{"formula": "RbTaOBr2Cl2", "sg": "C2", "xc": "r2SCAN+rVV10 shifted to the HSE06 gap", "threshold energy for direct absorption of 1 per micrometer [eV]": 3.57, "calculated absorption onset relative to the band gap [eV]": 0.18, "threshold energy for direct absorption of 10 per micrometer [eV]": 3.76, "direct absorption coefficient at 589 nm [per μm]": 0.00, "maximum theoretical PV efficiency for a 0.5-micrometer-thick absorber (direct absorption only) [%]": 1.1}
{"formula": "SrTiO3", "sg": "P4mm", "xc": "r2SCAN shifted to the HSE06 gap", "threshold energy for direct absorption of 1 per micrometer [eV]": 3.84, "calculated absorption onset relative to the band gap [eV]": 0.49, "threshold energy for direct absorption of 10 per micrometer [eV]": 4.16, "direct absorption coefficient at 589 nm [per μm]": 0.00, "maximum theoretical PV efficiency for a 0.5-micrometer-thick absorber (direct absorption only) [%]": 0.2}
{"formula": "K3TlMn2Br8", "sg": "P-3m1", "xc": "r2SCAN+U+rVV10 shifted to the HSE06 gap", "threshold energy for direct absorption of 1 per micrometer [eV]": 4.50, "calculated absorption onset relative to the band gap [eV]": 0.05, "threshold energy for direct absorption of 10 per micrometer [eV]": 4.53, "direct absorption coefficient at 589 nm [per μm]": 0.00, "maximum theoretical PV efficiency for a 0.5-micrometer-thick absorber (direct absorption only) [%]": 0.0}
{"formula": "K2SrBe2F8", "sg": "R-3m", "xc": "r2SCAN shifted to the HSE06 gap", "threshold energy for direct absorption of 1 per micrometer [eV]": 9.78, "calculated absorption onset relative to the band gap [eV]": 0.09, "threshold energy for direct absorption of 10 per micrometer [eV]": 10.35, "direct absorption coefficient at 589 nm [per μm]": 0.00, "maximum theoretical PV efficiency for a 0.5-micrometer-thick absorber (direct absorption only) [%]": 0.0}
{"formula": "umbite (K2ZrSi3O9·H2O)", "xc": "r2SCAN shifted to the HSE06 gap", "threshold energy for direct absorption of 1 per micrometer [eV]": 7.08, "calculated absorption onset relative to the band gap [eV]": 0.27, "threshold energy for direct absorption of 10 per micrometer [eV]": 7.20, "direct absorption coefficient at 589 nm [per μm]": 0.00, "maximum theoretical PV efficiency for a 0.5-micrometer-thick absorber (direct absorption only) [%]": 0.0}
{"formula": "K3ZnFe2F9", "sg": "C2", "xc": "r2SCAN+U shifted to the HSE06 gap", "threshold energy for direct absorption of 1 per micrometer [eV]": 6.01, "calculated absorption onset relative to the band gap [eV]": 2.34, "threshold energy for direct absorption of 10 per micrometer [eV]": 6.68, "direct absorption coefficient at 589 nm [per μm]": 0.00, "maximum theoretical PV efficiency for a 0.5-micrometer-thick absorber (direct absorption only) [%]": 0.0}
{"formula": "C3H7BaN3O3S3", "sg": "P21/c", "xc": "r2SCAN+rVV10 shifted to the HSE06 gap", "threshold energy for direct absorption of 1 per micrometer [eV]": 3.66, "calculated absorption onset relative to the band gap [eV]": 0.07, "threshold energy for direct absorption of 10 per micrometer [eV]": 3.76, "direct absorption coefficient at 589 nm [per μm]": 0.00, "maximum theoretical PV efficiency for a 0.5-micrometer-thick absorber (direct absorption only) [%]": 0.7}
{"formula": "Mn2IBr3", "sg": "P-3m1", "xc": "r2SCAN+U+rVV10 shifted to the HSE06 gap", "threshold energy for direct absorption of 1 per micrometer [eV]": 4.38, "calculated absorption onset relative to the band gap [eV]": 0.77, "threshold energy for direct absorption of 10 per micrometer [eV]": 4.98, "direct absorption coefficient at 589 nm [per μm]": 0.00, "maximum theoretical PV efficiency for a 0.5-micrometer-thick absorber (direct absorption only) [%]": 0.0}
{"formula": "AcSF", "sg": "P4/nmm", "xc": "r2SCAN shifted to the HSE06 gap", "threshold energy for direct absorption of 1 per micrometer [eV]": 3.90, "calculated absorption onset relative to the band gap [eV]": 0.99, "threshold energy for direct absorption of 10 per micrometer [eV]": 5.61, "direct absorption coefficient at 589 nm [per μm]": 0.00, "maximum theoretical PV efficiency for a 0.5-micrometer-thick absorber (direct absorption only) [%]": 0.7}
{"formula": "Sr(IO3)2·H2O", "sg": "C2/c", "xc": "r2SCAN shifted to the HSE06 gap", "threshold energy for direct absorption of 1 per micrometer [eV]": 5.23, "calculated absorption onset relative to the band gap [eV]": 0.17, "threshold energy for direct absorption of 10 per micrometer [eV]": 5.29, "direct absorption coefficient at 589 nm [per μm]": 0.00, "maximum theoretical PV efficiency for a 0.5-micrometer-thick absorber (direct absorption only) [%]": 0.0}
{"formula": "SrCeAlS4", "sg": "P21/m", "xc": "r2SCAN shifted to the HSE06 gap", "threshold energy for direct absorption of 1 per micrometer [eV]": 2.92, "calculated absorption onset relative to the band gap [eV]": 0.31, "threshold energy for direct absorption of 10 per micrometer [eV]": 4.87, "direct absorption coefficient at 589 nm [per μm]": 0.00, "maximum theoretical PV efficiency for a 0.5-micrometer-thick absorber (direct absorption only) [%]": 2.7}
{"formula": "Rb2LiIrH6", "sg": "P-3m1", "xc": "r2SCAN shifted to the HSE06 gap", "threshold energy for direct absorption of 1 per micrometer [eV]": 4.98, "calculated absorption onset relative to the band gap [eV]": 0.23, "threshold energy for direct absorption of 10 per micrometer [eV]": 5.94, "direct absorption coefficient at 589 nm [per μm]": 0.00, "maximum theoretical PV efficiency for a 0.5-micrometer-thick absorber (direct absorption only) [%]": 0.0}
{"formula": "CuGeO3", "sg": "R-3", "xc": "r2SCAN shifted to the HSE06 gap", "threshold energy for direct absorption of 1 per micrometer [eV]": 4.31, "calculated absorption onset relative to the band gap [eV]": 0.00, "threshold energy for direct absorption of 10 per micrometer [eV]": 4.36, "direct absorption coefficient at 589 nm [per μm]": 0.00, "maximum theoretical PV efficiency for a 0.5-micrometer-thick absorber (direct absorption only) [%]": 0.0}
{"formula": "SrICl", "sg": "P21/m", "xc": "r2SCAN shifted to the HSE06 gap+SOC", "threshold energy for direct absorption of 1 per micrometer [eV]": 5.25, "calculated absorption onset relative to the band gap [eV]": 0.16, "threshold energy for direct absorption of 10 per micrometer [eV]": 5.62, "direct absorption coefficient at 589 nm [per μm]": 0.00, "maximum theoretical PV efficiency for a 0.5-micrometer-thick absorber (direct absorption only) [%]": 0.0}
{"formula": "C10H7O5W", "sg": "P-1", "xc": "r2SCAN+rVV10 shifted to the HSE06 gap", "threshold energy for direct absorption of 1 per micrometer [eV]": 2.84, "calculated absorption onset relative to the band gap [eV]": 0.02, "threshold energy for direct absorption of 10 per micrometer [eV]": 2.94, "direct absorption coefficient at 589 nm [per μm]": 0.00, "maximum theoretical PV efficiency for a 0.5-micrometer-thick absorber (direct absorption only) [%]": 5.0}
{"formula": "C18H14Br4N2O6", "sg": "P-1", "xc": "r2SCAN+rVV10 shifted to the HSE06 gap", "threshold energy for direct absorption of 1 per micrometer [eV]": 3.03, "calculated absorption onset relative to the band gap [eV]": 0.10, "threshold energy for direct absorption of 10 per micrometer [eV]": 4.37, "direct absorption coefficient at 589 nm [per μm]": 0.00, "maximum theoretical PV efficiency for a 0.5-micrometer-thick absorber (direct absorption only) [%]": 1.8}
{"formula": "Ac6WO12", "sg": "R-3", "xc": "r2SCAN shifted to the HSE06 gap", "threshold energy for direct absorption of 1 per micrometer [eV]": 4.55, "calculated absorption onset relative to the band gap [eV]": 0.08, "threshold energy for direct absorption of 10 per micrometer [eV]": 4.83, "direct absorption coefficient at 589 nm [per μm]": 0.00, "maximum theoretical PV efficiency for a 0.5-micrometer-thick absorber (direct absorption only) [%]": 0.0}
{"formula": "BaCa2CdBr8", "sg": "P2/m", "xc": "r2SCAN+rVV10 shifted to the HSE06 gap", "threshold energy for direct absorption of 1 per micrometer [eV]": 4.50, "calculated absorption onset relative to the band gap [eV]": 0.13, "threshold energy for direct absorption of 10 per micrometer [eV]": 5.02, "direct absorption coefficient at 589 nm [per μm]": 0.00, "maximum theoretical PV efficiency for a 0.5-micrometer-thick absorber (direct absorption only) [%]": 0.0}
{"formula": "LiLaS2", "sg": "P21/c", "xc": "r2SCAN shifted to the HSE06 gap", "threshold energy for direct absorption of 1 per micrometer [eV]": 3.44, "calculated absorption onset relative to the band gap [eV]": 0.64, "threshold energy for direct absorption of 10 per micrometer [eV]": 3.96, "direct absorption coefficient at 589 nm [per μm]": 0.00, "maximum theoretical PV efficiency for a 0.5-micrometer-thick absorber (direct absorption only) [%]": 1.3}
{"formula": "Rb2MnZr3O8", "sg": "R3m", "xc": "r2SCAN+U shifted to the HSE06 gap", "threshold energy for direct absorption of 1 per micrometer [eV]": 4.47, "calculated absorption onset relative to the band gap [eV]": 0.33, "threshold energy for direct absorption of 10 per micrometer [eV]": 5.65, "direct absorption coefficient at 589 nm [per μm]": 0.00, "maximum theoretical PV efficiency for a 0.5-micrometer-thick absorber (direct absorption only) [%]": 0.0}
{"formula": "Na2GaMoF8", "sg": "Cmmm", "xc": "r2SCAN+U shifted to the HSE06 gap", "threshold energy for direct absorption of 1 per micrometer [eV]": 7.00, "calculated absorption onset relative to the band gap [eV]": 3.35, "threshold energy for direct absorption of 10 per micrometer [eV]": 7.73, "direct absorption coefficient at 589 nm [per μm]": 0.00, "maximum theoretical PV efficiency for a 0.5-micrometer-thick absorber (direct absorption only) [%]": 0.0}
{"formula": "CsRb(SeH)2", "sg": "I4/m", "xc": "r2SCAN+rVV10 shifted to the HSE06 gap", "threshold energy for direct absorption of 1 per micrometer [eV]": 4.16, "calculated absorption onset relative to the band gap [eV]": 0.28, "threshold energy for direct absorption of 10 per micrometer [eV]": 4.40, "direct absorption coefficient at 589 nm [per μm]": 0.00, "maximum theoretical PV efficiency for a 0.5-micrometer-thick absorber (direct absorption only) [%]": 0.0}
{"formula": "NaTaOCl4", "sg": "C2", "xc": "r2SCAN+rVV10 shifted to the HSE06 gap", "threshold energy for direct absorption of 1 per micrometer [eV]": 4.23, "calculated absorption onset relative to the band gap [eV]": 0.19, "threshold energy for direct absorption of 10 per micrometer [eV]": 4.38, "direct absorption coefficient at 589 nm [per μm]": 0.00, "maximum theoretical PV efficiency for a 0.5-micrometer-thick absorber (direct absorption only) [%]": 0.0}
{"formula": "Pb2ScPaO6", "sg": "C2/m", "xc": "r2SCAN shifted to the HSE06 gap", "threshold energy for direct absorption of 1 per micrometer [eV]": 3.14, "calculated absorption onset relative to the band gap [eV]": 0.20, "threshold energy for direct absorption of 10 per micrometer [eV]": 4.30, "direct absorption coefficient at 589 nm [per μm]": 0.00, "maximum theoretical PV efficiency for a 0.5-micrometer-thick absorber (direct absorption only) [%]": 2.9}